{"formula": "fluorinated α-Al2O3(0001), with 15.3 bridging F per nm², after replacing 4.4 O per nm² by 2 F each", "case": "1.37 nm² cell", "xc": "RPBE//r2SCAN+rVV10", "remark": "a rebuilt layer, which a real surface needn't reach", "vacuum level shift relative to the unmodified surface, referenced to the electrostatic potential deep in the slab [eV]": 0.91}